DFT results

Task: estimate the r2SCAN meta-GGA result for the (2-1-11) surface of Fe12CN2 [P312].
Answer: surface energy 2.0 J/m^2

Q: What does r2SCAN meta-GGA give for CsNaCa2Re2O10 [P4/nmm]?
A: The Wulff area ratio A_{hkl}/A_total for the dominant form is 64 %, the flatness of the minimum-surface-energy crystal shape is 4.64, the elongation of the equilibrium crystal shape is 1 and the nanoparticle formation energy (size 5 nm) is -2.296 eV/atom.

Task: estimate the r2SCAN meta-GGA result for PbSc16Si15O56 [R-3m].
Answer: computed electronic band gap 3.9 eV

Task: estimate the r2SCAN meta-GGA result for CaNi2Rh3 [P6/mmm].
Answer: volume per atom 15 Å³/atom

Q: What does r2SCAN meta-GGA give for Re5RuN2 [P2/m]?
A: The surface energy of the most stable facet and termination in the N-rich limit is 1.07 J/m^2 and the electron work function for the energetically most favorable surface orientation and termination in the nitrogen-rich limit is 6.28 eV.

Q: What does r2SCAN meta-GGA give for Ca9Mo2O9 [I4/mmm]?
A: The ΔEf is -2.8 eV/atom.

Task: estimate the r2SCAN meta-GGA result for K8Tl3Ta2O6F9 [I4mm].
Answer: magnetic moment per atom 0.0 μ_B/atom

Q: What does HSE06 hybrid DFT give for Al5Cr2V5O18 [P-3]?
A: The computed electronic band gap is 2.6 eV.

Q: What does r2SCAN+rVV10 give for the (112) face of CdBeSiS4 [I-4]?
A: The surface energy is 0.7 J/m^2.

Q: What does r2SCAN meta-GGA give for Al7GeW12O48 [P1]?
A: The D_calc is 5.12 g cm⁻³, the decomposition energy (negative if stable) is 40 meV per atom and the cohesive energy (E_coh) is 6.35 eV/atom.

Task: estimate the the study of doping limits (r2SCAN, against HSE06's band edges) result for Hg3ZnS4 [I-42m].
Answer: lowest Fermi level attainable by p-type doping, referenced to the VBM 0.20 eV and E_CBM − E_pin for n-type doping -0.67 eV

Q: What does r2SCAN meta-GGA give for Rb3MnCr4Sb2O14 [P-1]?
A: The magnetic moment per atom is 0.0 μ_B/atom.